Computed values

1. Li4Ca3Si2N6 (C2/m): r²SCAN electronic permittivity 4.61, lowest optical vibration at Γ 80 cm⁻¹, highest vibration at Γ, with the longitudinal shift 971 cm⁻¹, mean frequency of the polar vibrations 140 cm⁻¹
2. CsWAsO6 (P312, No. 149): r²SCAN electronic permittivity 3.47, lowest optical vibration at Γ -48 cm⁻¹, highest vibration at Γ, with the longitudinal shift 808 cm⁻¹
3. double perovskite Cs2AgInBr6 (Fm-3m): r²SCAN electronic permittivity 4.14
4. NiAs-type MgTe (P6_3/mmc, No. 194): r²SCAN electronic permittivity 7.59
5. CsPbI3 (Cmcm, No. 63): r²SCAN electronic permittivity 4.74
6. SrTlAs (Pnma, No. 62): r²SCAN electronic permittivity 12.97
7. Bi2AuGeSe5 (P2/m, No. 10): r²SCAN electronic permittivity 18.72
8. 2H-WTe2 (P63/mmc): r²SCAN electronic permittivity 14.45
9. LaV3O9 (P2_1/m, No. 11): r²SCAN electronic permittivity 4.30, lowest optical vibration at Γ 67 cm⁻¹, highest vibration at Γ, with the longitudinal shift 1033 cm⁻¹
10. LiLaO(OH)2 (P2_1, No. 4): HSE06 electronic permittivity 2.93, lowest optical vibration at Γ 97 cm⁻¹, highest vibration at Γ, with the longitudinal shift 3802 cm⁻¹
11. K3MgF5 (P4/mmm, No. 123): r²SCAN electronic permittivity 1.95, lowest optical vibration 68 cm⁻¹, highest vibration at Γ, with the longitudinal shift 565 cm⁻¹, polar coupling factor 1/ε∞ − 1/ε0 0.352
12. wakefieldite (YVO4): r²SCAN electronic permittivity 3.96, lowest optical vibration 92 cm⁻¹, highest vibration at Γ, with the longitudinal shift 968 cm⁻¹, width of negative permittivity between 770 and 1250 cm⁻¹ 119 cm⁻¹